With PBEsol, we obtain for Cu5NiSn2 in No. 25 (-1.2% uniaxial strain along [001]) (remark: doubtful) a strain energy of 0.733 meV per atom.

With LDA, we obtain for PbSnSeTe in No. 160 (-3.6% biaxial strain in the (0001) plane) a strain energy of 19.23 meV per atom and an avg. in-plane stress (+ = tension) of -2.950 GPa.

Calculations on Sr2Cu3InO7 in No. 47 (+2% uniaxial strain along [001]) with PET-MAD-S 1.6 (machine-learned potential) yield a strain energy of 2.343 meV per atom and a σ_uniaxial (tensile > 0) of 2.996 GPa.

Calculations on ordered Si0.5Ge0.5 in No. 40 (-0.8% uniaxial strain along [100]) with PBEsol yield a strain energy of 0.637 meV per atom and a σ_uniaxial (tensile > 0) of -1.163 GPa.

With CHGNet 0.3.0 (machine-learned potential), we obtain for LaRu2P2 in No. 139 (+2.4% biaxial strain in the (110) plane) a strain energy of 6.645 meV per atom and an avg. in-plane stress (+ = tension) of 2.401 GPa.

Calculations on anatase TiO2 in I41/amd (-1% biaxial strain in the (001) plane) with PET-OMat-S (machine-learned potential) yield a strain energy of 2.050 meV per atom and an avg. in-plane stress (+ = tension) of -2.727 GPa.

Calculations on Co2NiPt2CuAl6 in Pmm2 (+2.4% uniaxial strain along [001], other dimensions held) with MACE-MPA-0 (machine-learned potential) yield a strain energy of 5.830 meV per atom and a σ_uniaxial (tensile > 0) of 5.777 GPa.

With PBE, we obtain for Na2PtO2 in No. 71 (+2.4% biaxial strain in the (001) plane) a strain energy of 7.815 meV per atom and an avg. in-plane stress (+ = tension) of 3.823 GPa.

Calculations on ordered Sn0.375Si0.625 in No. 35 (-2% uniaxial strain along [100]) with PBEsol yield a strain energy of 3.089 meV per atom and a σ_uniaxial (tensile > 0) of -1.888 GPa.

Calculations on ordered In0.5Al0.5N in No. 156 (+1% biaxial strain in the (10-10) plane) with PBEsol yield a strain energy of 2.470 meV per atom and an avg. in-plane stress (+ = tension) of 3.090 GPa.

Calculations on a sheet of Sb4S3Se3 (-1% biaxial strain in its plane) with PBEsol yield a strain energy of 1.145 meV per atom and an avg. in-plane σ2D (tension > 0) of -0.501 N/m.

Calculations on TiTaN2 in P4/mmm (+2% biaxial strain in the (001) plane) with PBEsol (remark: doubtful) yield a strain energy of 17.82 meV per atom.

With MACE-MPA-0 (machine-learned potential), we obtain for anatase-type ZrO2 (-1.5% uniaxial strain along [001]) a strain energy of 1.301 meV per atom and a σ_uniaxial (tensile > 0) of -1.864 GPa.

Calculations on GaAl2AsSb2 in Pm (+1.5% shear strain between [010] and [100]) with PET-OMat-S (machine-learned potential) yield a strain energy of 0.820 meV per atom and a tangential stress of 0.613 GPa.

Calculations on Pb2SnTiO6 in No. 99 (-3% biaxial strain in the (001) plane) with PBE yield a strain energy of -1.083 meV per atom and an avg. in-plane stress (+ = tension) of -0.041 GPa.

With PET-OMat-S+D3(BJ) (machine-learned potential), we obtain for laitakarite (Bi4Se3) in R-3m (+3% biaxial strain in the (11-20) plane) a strain energy of 10.03 meV per atom and an avg. in-plane stress (+ = tension) of 1.767 GPa.